First-principles data

r²SCAN gives a Ga atom (bonded to 4 O; 3.86 Å from the defect) at interstitial H (charge -1; as a hydroxyl; nearest metals Ga at 2.4 Å, In at 2.5 Å, Ga at 3.0 Å, In at 3.3 Å and Ga at 3.3 Å) in amorphous InGaZnO_x (In/Ga/Zn molar ratio 1/2/1) (remark: not checked against measurements; a learned potential made the glass; metals trap two of the electrons, and in HSE06 such forms are almost never as stable as charge +1; includes a lasting rearrangement of the glass; without the cell's charged background, about 0.2 eV higher per unit of positive charge; with the core hole its sign may differ) an initial-state Ga 1s binding energy relative to the average for gallium in the defect-free film of -0.11 eV and an initial-state gallium 1s core-electron binding energy minus that of the same atom without the defect of 0.02 eV.